Simulation summary

MoTl2I4Cl2 (space group #2) / r2SCAN+U+rVV10 / absolute value of the spin moment μS at the Mo site (SOC included): 2.10 μB
Fr3WH7 (space group Fmm2) / DFT-r2SCAN / absolute value of the spin moment μS at the W site (SOC included): 0.57 μB
CsKEu2I6 (space group Amm2) / r2SCAN+rVV10 / absolute value of the spin moment μS at the Eu site (SOC included): 6.90 μB / net spin moment μS from a spin-orbit calculation: 13.96 μB per formula unit
NaCmF4 (space group #143) / DFT-r2SCAN / magnitude of the Cm spin magnetic moment with spin-orbit coupling: 6.31 μB / net spin moment μS from a spin-orbit calculation: 2.28 μB per formula unit
MnTl4I7 (space group #11) / r2SCAN+U+rVV10 / absolute value of the spin moment μS at the Mn site (SOC included): 4.52 μB / net spin moment μS from a spin-orbit calculation: 4.97 μB per formula unit
Pu2CeNa3Se6 (space group #12) / r2SCAN+rVV10 / absolute value of the spin moment μS at the Ce site (SOC included): 1.00 μB / absolute value of the spin moment μS at the Pu site (SOC included): 4.64 μB
ScPaCl6 (space group C2/m) / r2SCAN+rVV10 / absolute value of the spin moment μS at the Sc site (SOC included): 0.34 μB / absolute value of the spin moment μS at the Pa site (SOC included): 1.16 μB
Tl5Ba6 (space group #71) / DFT-r2SCAN / absolute value of the spin moment μS at the Tl site (SOC included): 0.34 μB / net spin moment μS from a spin-orbit calculation: 1.06 μB per formula unit
Cs2ReI4Br2 (space group C2/m) / r2SCAN+rVV10 / absolute value of the spin moment μS at the Re site (SOC included): 1.89 μB
U2CsS4 (space group #10) / r2SCAN+rVV10 / absolute value of the spin moment μS at the U site (SOC included): 2.09 μB / net spin moment μS from a spin-orbit calculation: 4.77 μB per formula unit
CsCmPo2 (space group #166) / r2SCAN+rVV10 / magnitude of the Cm spin magnetic moment with spin-orbit coupling: 6.73 μB
Ru2FeHf3 (space group #123) / DFT-r2SCAN / absolute value of the spin moment μS at the Fe site (SOC included): 1.19 μB